{"formula": "CeCu2Pb2 intermetallic", "sg": "I4/mmm", "xc": "HSE06 hybrid DFT", "DOS within ~0.2 eV of EF [states/eV per atom]": 0.258, "spin polarisation in the vicinity of the Fermi level [%]": -1.27, "largest on-site spin moment [Bohr magnetons]": 1.016}
{"formula": "HgGaSe2", "sg": "I4/mcm", "case": "at 8 GPa", "xc": "DFT (PBEsol)", "DOS within ~0.2 eV of EF [states/eV per atom]": 0.351}